Bi₃SbV₄O₁₆ (space group P2, No. 3), biaxial ε∥ = -0.8%, (100) plane / HSE06 / calculated band gap: 3.01 eV
DyCuPb (space group F-43m) / HSE06 / calculated band gap: 0.00 eV
Nb₃Cu (space group P4/nmm, No. 129) / PBEsol+SOC / density of states within about 0.2 eV of the Fermi level: 0.908 states/eV per atom
V₃Fe₂ (space group P4/mmm, No. 123) / PET-OMat-S (machine-learned potential) (remark: without LO-TO splitting) / top optical phonon: 330 cm⁻¹
RbHgBr₃ (space group Pm-3m, No. 221) / PBEsol / density of states within about 0.2 eV of the Fermi level: 0.176 states/eV per atom
MgPb₃S₂SeTe (space group I4mm, No. 107), uniaxial strain ∥ [110]: +0.8% / HSE06 / onset of strong absorption (10 per μm): 2.043 eV / reflectance at 589 nm: 41.24 % / refractive index at 589 nm: 4.502 / extinction coefficient at 589 nm: 0.610 / refractive index at 193 nm: 1.364 / extinction coefficient at 193 nm: 1.901
TaAg₆Sb (space group P4/mmm, No. 123) / MACE-MPA-0 (machine-learned potential) / lowest optical phonon at the zone centre (negative if imaginary): 52.37 cm⁻¹
C₇H₆N₄Se (space group P-1, No. 2) / r2SCAN+D3(BJ) (remark: doubtful) / hole mass (harmonic mean over directions): 2.349 m_e